dissociative attachment of a free electron to HONO (gas phase, products NO2⁻ and H), parent molecule: nitrous acid by r²SCAN-D4//ωB97X-D3(BJ) (remark: not checked against measurements) → thermochemical threshold energy at 0 K 1.04 eV